Compound  Space group  Functional  Remark  ΔE_mix vs. P4/nmm ThCuAsO and P4/nmm ThAgAsO [meV/atom]
Th2CuAgAs2O2  P-4m2  MS1  doubtful: it includes the strain energy of another functional's geometry  22.19